{"formula": "AlGa2B2N5", "sg": "Imm2, orthorhombic", "case": "carbon atom occupying a nitrogen lattice site (next to 2 B), 1 out of 25", "xc": "PBE", "M_tot per cell [μ_B]": 1, "largest on-site spin moment [μ_B]": 0.266}
{"formula": "rocksalt SrO(110)", "case": "thickness t = 5.4 Å", "xc": "PBEsol", "nearest-neighbor distance averaged over all atoms [Å]": 2.483, "vertical distance between the film's topmost and bottommost nuclei [Å]": 3.444, "shortest interatomic contact [Å]": 2.465}
{"formula": "Pt2GeSi", "sg": "Pmn21, orthorhombic", "xc": "PBE", "unit-cell parameter a [Å]": 3.665, "unit-cell edge length b [Å]": 5.799, "lattice parameter c [Å]": 6.071, "mass density [g/cm^3]": 12.64, "nearest-neighbor distance averaged over all atoms [Å]": 2.482, "shortest interatomic contact [Å]": 2.442}
{"formula": "ZnCd4S2Se3", "sg": "Imm2, orthorhombic", "xc": "Stillinger-Weber (force field)", "mean atomic volume [Å³ per atom]": 25}
{"formula": "Zr3Cu2Au2Pb2", "sg": "Amm2", "xc": "PBE", "electronic density of states near the Fermi level (within about 0.4 eV) [states/eV per atom]": 0.489}
{"formula": "PtIrSi2(100)", "sg": "Pmn21, orthorhombic", "case": "thickness t = 5.3 Å", "xc": "LDA", "E_vac − EF [eV]": 5.1}
{"formula": "1T-TiSe2", "sg": "P-3m1, trigonal", "case": "freestanding sheet, number of layers: 2", "xc": "LDA", "cleaving energy [J/m2]": 0.3}
{"formula": "In3AlN4", "sg": "Pm-3m, cubic", "xc": "r²SCAN", "mean atomic volume [Å³ per atom]": 12}
{"formula": "marcasite-type RuP2", "sg": "Pnnm", "case": "(010) surface, 11.7 Å film", "xc": "PBEsol", "surface formation energy [J/m2]": 1.9}
{"formula": "Ga3As2P", "sg": "I-4m2, tetragonal", "case": "neutral gallium vacancy defect (next to 2 As and 2 P), vs. pure elements, 30 atoms/cell", "xc": "LDA", "remark": "doubtful: it includes the strain energy of another functional's geometry", "E_form [eV]": 3.9}
{"formula": "InAl3AsSb3", "sg": "Pm, monoclinic", "xc": "PBEsol", "average distance from Al to its 4 nearest neighbors [Å]": 2.630, "average distance from In to its 4 nearest neighbors [Å]": 2.737}
{"formula": "Si7Ge", "sg": "R3", "xc": "r²SCAN", "ΔHf [eV per atom]": 0.2}
{"formula": "MgCdCl4", "sg": "C2/m, monoclinic", "case": "freestanding sheet, number of layers: 2", "xc": "PBEsol+D3(BJ)", "electron affinity [eV]": 3.8}
{"formula": "MnP", "case": "(100) film, about 8 Å thick, with B for the outermost P", "xc": "LDA", "remark": "doubtful", "magnetic moment [μ_B/atom]": 0.2}
{"formula": "GdN", "sg": "Fm-3m", "case": "(110) surface, 5.2 Å film", "xc": "PET-OMat-S (machine-learned potential)", "surface formation energy [J/m2]": 1.9}
{"formula": "Ga2TeSe", "case": "cadmium atom occupying a gallium lattice site (next to 1 Ga and 3 Te) in a sheet, 12.5% Cd substitution", "xc": "MS2", "remark": "doubtful", "E_vac − EF [eV]": 5.6}